Within DFT-PBEsol, a neutral missing oxygen atom in Ba₂Mg₂Sb₂O [P6₃/mmc] (42-atom supercell, referenced to the pure elements) is found to have a formation energy of 5.37 eV.
Within DFT-PBEsol, Na2MoCl5F [Cm] is found to have an average DOS within approximately ±0.4 eV of the Fermi level of 0.395 states/eV per atom, a spin polarization near the Fermi level of 99.64 % and a highest spin magnetic moment among all atomic sites of 1.582 μ_B.
A (110) surface slab of Rb₂TeO₂F₄ (thickness ≈ 10 Å, indexed as {10-10} in the underlying hexagonal cell, Tl substituted for the outermost Rb) was studied in HISS, where its computed band-gap energy equals 5.20 eV.
A (010)-oriented surface of Co₂Pd₆Ni [Fmmm] (11.1-Å-thick slab) was studied in DFT-r2SCAN, where its electron work function equals 4.80 eV.
Cd substituting for Au in Nb6RhAu [Pm-3] (1 in 4) was studied in PET-OMat-S (machine-learned potential), where its energy of substitution equals 1.31 eV.
Within optB88-vdW, a (001)-oriented surface of CsC₂N₅ [C2/c] (15.0-Å-thick slab) is found to have a computed band-gap energy of 4.34 eV.
Mg₅Zn₃O₈ [P3m1] was studied in M06-SX, where its computed widest gap in the density of states around E_F equals 3.838 eV and its computed HOMO-LUMO gap equals 3.838 eV.
A copper atom occupying a manganese lattice site in MnAl [Pm-3m] (sublattice concentration 1/16) was studied in PBEsol+DMFT, where its largest paramagnetic-state d-shell local moment at long times equals 2.687 μ_B and its largest instantaneous d-electron local moment equals 3.031 μ_B.
A neutral missing palladium atom (8-fold site) in Hf₃TiPd₂ [P4mm] (calculated in a cell of 24 atoms) was studied in DFT-r2SCAN, where its average DOS within approximately ±0.4 eV of the Fermi level equals 0.729 states/eV per atom.
Within DFT-r2SCAN, Hf₆CO₂ [P-31m] is found to have an elastic tensor component C33 of 315.7 GPa, an elastic tensor component C44 of 74.31 GPa, a Poisson's ratio (Voigt–Reuss–Hill average) of 0.296, a polycrystalline longitudinal elastic wave velocity v_l of 4.706 km/s, a transverse sound velocity v_t of the polycrystalline aggregate of 2.531 km/s and a Θ_D (elastic) of 337.0 K.
Within DFT-PBEsol, a (001)-oriented surface of K₅HBr₄ [I4/mmm] (16.0-Å-thick slab) is found to have an IP of 4.43 eV.
A bismuth atom occupying an antimony lattice site (site 1 of 2) in Sc₈SnSb₅ [I-4] (sublattice concentration 1/10) was studied in TM, where its average DOS within approximately ±0.4 eV of the Fermi level equals 0.923 states/eV per atom.
A (110)-oriented surface of TaW₂Mo₈ [C2/m] (8.3-Å-thick slab) was studied in r2SCAN+SOC, where its electron work function equals 4.12 eV.
Ti substituting for Mn in MnFeIr2Co2Ga2 [P-4m2] (1 in 4) was studied in MACE-MPA-0 (machine-learned potential), where its energy of substitution equals -1.23 eV.
Within r2SCANh, BSF [P2₁/m] is found to have a computed widest gap in the density of states around E_F of 4.004 eV and a computed HOMO-LUMO gap of 4.004 eV.
The (11-20) surface of Na2ScO6I [R-3] (11.0 Å film) was studied in r2SCAN+D3(BJ), where its computed minimum direct energy gap equals 1.400 eV.
SrCaPt₂Al₆ [Amm2] was studied in PET-OMAD-S (machine-learned potential), where its bulk elastic modulus equals 75 GPa.
An atomically thin sheet of Sn₂PtS₄Se₂ [Cm] (layer number N = 1) was studied in HISS, where its computed band-gap energy equals 2.30 eV.
Within DFT-HSE06, a potassium atom occupying a strontium lattice site (next to 5 F and 4 O) in Sr₂MnO₃F [P4/nmm] (25% K doping) (remark: not the ground state) is found to have an average DOS within approximately ±0.4 eV of the Fermi level of 0.047 states/eV per atom, a spin polarization near the Fermi level of 100 %, a net μ_spin per cell of 7 μ_B and a highest spin magnetic moment among all atomic sites of 3.190 μ_B.
Neutral rhenium on the lithium site in LiCa₂ReO₆ [C2/m] (calculated in a cell of 40 atoms) was studied in DFT-r2SCAN, where its mean outward relaxation of the nearest neighbours around the defect equals -0.114 Å and its largest host-atom relaxation distance equals 0.187 Å.
Within HISS, Y₂ZrZn₃ [P-3m1] is found to have a computed band-gap energy of 0.00 eV.
Within DFT-r2SCAN, IrRh₂Co₂Ni₃ [Fmmm] is found to have a net magnetic moment μ of 1.10 μB/atom.
Within DFT-PBEsol, BeTlCl₃ [C2/m] is found to have an average electron effective mass of 0.52 m_0.
Within DFT-PBEsol, Ba substituting for Sr (8-fold site) in Sr6Zn5Al [Cmmm] (8.33% Ba) is found to have an average DOS within approximately ±0.4 eV of the Fermi level of 0.680 states/eV per atom.